Simulation summary

According to HSE06 + Boltzmann transport with a constant mean free path, SrAg$_5$ (P6/mmm) (r2SCAN-optimized geometry) (remark: not checked against measurements) has a three-axis average of the transverse orbital MR at a field-mean free path product of 100 T nm of 4.0 %, a three-axis average of the transverse orbital MR at a field-mean free path product of 1000 T nm of 66 %, a relative resistivity change from orbital motion in a longitudinal magnetic field, averaged over three axes at Bℓ = 100 T nm of 2.0 % and a relative resistivity change from orbital motion in a longitudinal magnetic field, averaged over three axes at Bℓ = 1000 T nm of 26 %.

At the r²SCAN+rVV10//rev-vdW-DF2 level, the reaction Ru(C2H5)Cp(CO)2* → Ru(C2H5)Cp(CO)* + CO* on Ru(10-15) (remark: the same calculation in rev-vdW-DF2 missed its lab check) shows an activation barrier relative to the adsorbed reactant of 0.28 eV and an E$_a$,app (from the gas-phase reactant) of -3.74 eV.

At the HSE06 level, the carbon-vacancy pair (C$_\text{N}$–V$_\text{N}$) in wurtzite aluminium nitride (q = +3, S = 1/2, approximate Cs symmetry) shows a net unpaired spin on all aluminum atoms combined of 0.11 electrons, a net unpaired spin on all carbon atoms combined of 0.64 electrons and a net unpaired spin on all nitrogen atoms combined of 0.24 electrons.

At the r²SCAN+rVV10 level, Be-Zr co-doped wurtzite AlN with 8.33% Be and 8.33% Zr on the cation sites (no applied stress, one SQS realization with cell contents Al$_{40}$Be$_4$Zr$_4$N$_{48}$) shows a piezoelectrically stiffened longitudinal sound velocity along the c axis of 9.82 km s⁻¹.

According to scalar-relativistic CCSD(T), a free pair of neutral iridium and mercury atoms (lowest state found, impact parameter b = 0, vs. E$_{cm}$) (remark: not checked against measurements) has a minimum internuclear distance at a collision energy of 300 eV of 1.035 Å.

At the r²SCAN (VASP) level, arsenic on a germanium site at a coherent twin boundary (CTB) on (111) in germanium (Fd$\bar{3}$m) (charge state 0, carrier included as in heavily doped material, relative to the bulk site) (remark: not checked against measurements) shows an E$_{seg}$ (hexagonal stacking, 1.2 Å from the fault midplane) of -0.040 eV, a site energy at 2.1 Å from the fault center (cubic stacking) of -0.036 eV, a site energy at 4.5 Å from the fault center (cubic stacking) of 0.009 eV and a site energy at 5.3 Å from the fault center (cubic stacking) of 0.000 eV.

According to RPBE + dilute-defect thermodynamics, rhodium monosilicide (Pnma) (0.2 at% Rh above stoichiometry) (remark: the same calculation in r2SCAN missed its lab check on diffusion in compounds) has a c-axis effective activation energy for diffusion mediated by Si vacancies at 300 °C, E$_f$ + E$_m$ of 2.03 eV and a c-axis effective activation energy for diffusion mediated by Si interstitials at 300 °C, E$_f$ + E$_m$ of 4.65 eV.

According to HISS, the silver interstitial in monoclinic hafnium(IV) oxide (spin magnetic moments of 1 and 0 μB in charge states 0 and -1, respectively) (remark: one charge is never the lowest (negative U); this method missed its lab check) has an ε(0/1-) − E$_v$ of 5.38 eV and an E$_c$ − ε(0/1-) of 1.19 eV.

According to ωB97M-V//ωB97X-D3(BJ), the gas-phase dissociation GeMe3(SiMe3)⁺ → GeMe3 + SiMe3⁺ (remark: not checked against measurements) has an energy change on dissociation at 0 K of 1.58 eV.

According to r²SCAN+rVV10, Ba-substituted polar orthorhombic ZrO$_2$ with Ba on 3.12% of cation sites and 1.56% of the O sites vacant to compensate it (film orientation (111), -2% biaxial strain, Zr$_{31}$BaO$_{63}$ simulation cell, one quasi-random structure) has an effective coordination number of Ba of 6.9, a mean Ba bond length of 2.585 Å, an effective coordination number of Zr of 6.6, a mean Zr bond length of 2.130 Å, an effective coordination number of O of 3.3 and a mean O bond length of 2.130 Å.

At the B2GP-PLYP-D3(BJ)//ωB97X-D3(BJ) level, the gas-phase dissociation HfCp(NMe2)3 → Hf(NMe2)3 + Cp (remark: not checked against measurements) shows a BDE(0 K) of 4.52 eV.

According to detailed balance with unit sticking on r²SCAN+rVV10//rev-vdW-DF2, MeCpH adsorbed on Rh(211) (MeCpH: 1-methylcyclopentadiene) (remark: the same calculation in rev-vdW-DF2 missed its lab check on binding energies; the slab's lower magnetic state isn't used) has a base-10 logarithm of the desorption rate constant in s⁻¹ at 200 °C of -15.8, a base-10 logarithm of the desorption rate constant in s⁻¹ at 300 °C of -9.8 and a base-10 logarithm of the desorption rate constant in s⁻¹ at 400 °C of -5.7.

At the r²SCAN+rVV10 level, SiH$_4$/α-cristobalite SiO$_2$(101), single-silanol density 4.9 nm⁻² (molecular adsorption, coverage 0.61 nm⁻²) shows an energy cost of deforming the surface to its adsorbed geometry of 0.00 eV, an energy cost of distorting the adsorbate from its free geometry to its adsorbed geometry of 0.00 eV, an adsorbate-surface interaction energy E$_{int}$ at the adsorbed geometry of -0.22 eV, a non-local van der Waals contribution to the adsorption energy of -0.13 eV, a zero-point vibrational energy difference upon adsorption of 0.04 eV and a maximum adsorbate vibrational wavenumber (harmonic approximation) of 2239 cm^-1.

According to BEEF-vdW on rev-vdW-DF2 geometries, an ordered monolayer of the thiol C12H26S (R-SH → RS* + H*, R = dodecyl, H* on a surface anion) on bare rutile SnO2(110) (2.33 × 10¹⁴ molecules/cm², 1 per cell) (remark: this kind of calculation missed its lab check; sensitive to the slab's thickness; such changes were mostly too negative) has a vacuum level shift ΔE$_{vac}$ on coating, excluding band bending of -1.10 eV.

At the harmonic transition-state theory on rev-vdW-DF2 level, the reaction (MeCp)* → cyclo[C(CH2)CHCHCHCH]* + H* on Sc/Si-terminated ScSi(010) (axes c < a < b) (remark: this method missed its lab check on barriers) shows a log₁₀ of the forward rate constant k$_f$ (s⁻¹) at 200 °C of 4.3, a log₁₀ of the forward rate constant k$_f$ (s⁻¹) at 300 °C of 5.8, a log₁₀ of the forward rate constant k$_f$ (s⁻¹) at 400 °C of 6.9 and a log10 of the reverse reaction rate per site in s⁻¹ at unit coverages and 300 °C of 4.8.

At the r²SCAN ΔSCF on r²SCAN+rVV10 geometries level, an O atom (bonded to W) of intact adsorbed WOF4 on (0001)-oriented α-Al$_2$O$_3$ with its surface hydroxylated to 15.3 bridging OH per nm² (adsorbate coverage of 0.73 per nm²) (remark: its lab check passed, but had no case like this) shows an O 1s core-level shift excluding final-state screening, relative to the same line of the substrate of 2.99 eV.

According to optB88-vdW//rev-vdW-DF2, the surface step Al(CH$_3$)$_2$Cl$_2$* + Ir(CO)$_3$* → Ir(CH$_3$)(CO)$_3$* + Al(CH$_3$)Cl$_2$* on the Al/Ir-terminated (110) face of IrAl (remark: the same calculation in rev-vdW-DF2 missed its lab check; further bonds break past the saddle) has an activation barrier from reactants adsorbed at infinite separation of 1.12 eV.

At the r²SCAN on r²SCAN+rVV10 geometries level, a surface W atom (bonded to H and 10 W, and to Si of the adsorbate; level with the adsorbate-free surface's top heavy atom; one of 3 alike) beside the adsorbed product of the step SiH4 → SiH3* + H* on bare W(110) (coverage 0.88 per nm²) (remark: the product may have lower forms) shows an atoms-in-molecules (AIM) charge on W in the ground state of 0.13 e, a Bader charge of W with the core hole (hole charge included) of -0.51 e and a spread of the W 4f7/2 initial-state shifts across like atoms (highest minus lowest) of 0.07 eV.

According to HSE06 on r²SCAN geometries, W$_\text{i}$ migration in titanium(III) nitride (Fm$\bar{3}$m) (remark: not checked against measurements; a hybrid on so coarse a k-mesh is unreliable in a metal) has a 3D migration barrier of 1.40 eV.

According to PBE0-D3(BJ)/SMD//B3LYP-D4, the aqueous cleavage of the Ge-Si bond of Ge(SiH3)2F-SiH3 (a cluster model of SiGe) by OH⁻ (3 further explicit waters, etchant at 1 mol/L, associative path) (remark: this method missed its lab check; ωB97M-V's barriers for Ge and SiGe are far above those from measured etch rates) has a Gibbs free energy of activation ΔG‡ at 25 °C for the greatest climb from the reactants or any previously reached minimum of 117.6 kJ mol⁻¹ and a log10 k (Eyring, per bond, k in s⁻¹, 25 °C, 1 M etchant) of -7.8.

According to binary-encounter-Bethe (BEB) theory on Hartree-Fock orbitals with an ωB97M-V threshold, gaseous SeH (name: selenium monohydride) (remark: not checked against measurements) has an electron collisional ionisation rate coefficient in a Maxwellian plasma with kT_e = 2 eV of 2.1e-16 m³/s, an electron collisional ionisation rate coefficient in a Maxwellian plasma with kT_e = 3 eV of 1.6e-15 m³/s, an electron collisional ionisation rate coefficient in a Maxwellian plasma with kT_e = 5 eV of 9.1e-15 m³/s and an electron collisional ionisation rate coefficient in a Maxwellian plasma with kT_e = 10 eV of 4.1e-14 m³/s.

According to HSE06, substitutional arsenic on the silicon site in 4H-carborundum (4H, Si(k) site, q = +1) has an As–C distance to the 4 nearest C neighbors of 1.91 Å and a k$_{stretch}$(As–C) for the 4 nearest C atoms of 11.9 eV/Å².

At the r2SCAN level, the tellurium-carbon pair (Te$_\text{Si}$–C$_\text{i}$) in diamond cubic elemental silicon (Fd$\bar{3}$m) (charge +2, C1 symmetry, local vibrational mode: the 2nd highest of 5) shows a harmonic isotope shift ν(¹³C) − ν(¹²C) for substitution of the defect C atom of -19.6 cm^-1.

At the r²SCAN + T-matrix and Boltzmann transport level, substitutional tantalum on the gallium site in IGZO (R3m) (ordered host, defect charge +2, carrier scattering of phonons omitted, direction-averaged) (remark: this method missed its lab check on dopants that give free carriers; the defect's scattering is probably a little low; the real, disordered material conducts heat much less well) shows a lattice thermal conductivity at room temperature for a defect concentration of 1 × 10¹⁷ cm⁻³ of 24.8 W/mK, a phononic thermal conductivity at room temperature with 1 × 10¹⁸ defects per cubic centimeter of 24.7 W/mK, a κ$_{lat}$(300 K) at a defect concentration of 1×10¹⁹ cm⁻³ of 24.1 W/mK, a κ$_L$ at room temperature with 1 × 10²⁰ defects/cm³ of 19.9 W/mK and a lattice thermal conductivity at room temperature for a defect concentration of 1 × 10²¹ cm⁻³ of 11.0 W/mK.

According to PBEsol ΔSCF on r²SCAN+rVV10 geometries, a Cl atom (bonded to Ga of the surface) of the adsorbed product of the step MoO2Cl2 → MoO2Cl* + Cl* on GaAs(110) (clean surface) (adsorbate coverage of 0.74 per nm²) (remark: not checked against measurements; the product may have lower forms) has a ΔBE(Cl 2p3/2) vs. Cl bonded to Mo in MoO$_2$Cl$_2$(g) of -3.62 eV.

According to binary-encounter-Bethe (BEB) theory on Hartree-Fock orbitals with an ωB97M-V threshold, gaseous AlMe2(OH2) (name: aquadimethylaluminium) (remark: not checked against measurements) has an electron-impact total ionization cross section (TICS) at 8 eV of 0.791 Å², an electron-impact total ionization cross section (TICS) at 10 eV of 1.42 Å², an electron-impact total ionization cross section (TICS) at 12 eV of 2.14 Å², an electron-impact total ionization cross section (TICS) at 15 eV of 3.51 Å², an electron-impact total ionization cross section (TICS) at 20 eV of 6.17 Å² and an electron-impact total ionization cross section (TICS) at 30 eV of 9.68 Å².

At the rev-vdW-DF2 level, Ru(CH3C(O)CC(CH3)O)(acac)2 adsorbed on Ru/Si-terminated CsCl-type RuSi(110) (acac: acetylacetonate) shows a d(Ru_ads–Si_surf), shortest of 2.52 Å, a shortest bond from adsorbate Ru to surface Ru of 2.93 Å, a d(C_ads–Ru_surf), shortest of 2.13 Å, a d(O_ads–Si_surf), shortest of 1.80 Å, a r$_{max}$(C–C), adsorbate-internal bonds of 1.51 Å and a length of the longest Ru-O bond within the adsorbed species of 2.17 Å.

According to RPBE//rev-vdW-DF2, CHC* on Al/Sc-terminated Al$_3$Sc(111) (supercell area of 1.16 nm²) (remark: not checked against measurements; the surface itself rearranges; at best metastable in rev-vdW-DF2; lies above a mixture of thinner and denser layers in rev-vdW-DF2; may be far too high, as forms that rebuild the surface were set aside) has an average formation energy per adsorbate at a coverage of 7.7 nm⁻², relative to gas-phase CH$_4$ and H$_2$ of 4.07 eV.

At the PBEsol level, Al5 cluster on freestanding monolayer MoS$_2$ with one in 16 top S atoms missing (minimum-energy configuration found, non-reacted with the surface) (remark: the same calculation in r2SCAN+rVV10 missed its lab check; each separated part has a vacancy of its own) shows an average adatom–adatom binding energy per atom of the cluster, isolated-adatom reference (positive = attractive) of 0.04 eV, a detachment energy of one atom to an isolated adatom of -0.48 eV and a splitting energy into 3-atom + 2-atom adsorbed clusters of -0.92 eV.

At the r²SCAN+rVV10//rev-vdW-DF2 level, the reaction Ni(Me-amd)* → Ni* + Me-amd* on Ni/Si-terminated NiSi(111) (Me-amd: N,N'-dimethylacetamidinate) (remark: this method puts whole depositions too far uphill) shows a reaction energy at infinite separation of the adsorbed species of -0.13 eV.

According to a collision-limit estimate on PBE0-D3(BJ) with Lindemann falloff, the gas-phase reaction SiBr(CH3)3 → SiBr(CH3)2 + CH3 (remark: not checked against measurements) has a lg(k$_{upper}$ / s⁻¹) at 300 °C, 100 Pa of N$_2$ of -14.8.

According to r²SCAN+rVV10 on rev-vdW-DF2 geometries, an ordered monolayer of the alcohol C12H26O (R-OH → RO* + H*, R = dodecyl, H* on a surface anion) on clean monoclinic WO$_3$(001) (3.69 × 10¹⁴ molecules/cm², 2 per cell) (remark: this kind of calculation missed its lab check; such changes were mostly too negative; protons moved, so the layer isn't quite the equation's product) has a vacuum level shift ΔE$_{vac}$ on coating, excluding band bending of -2.00 eV.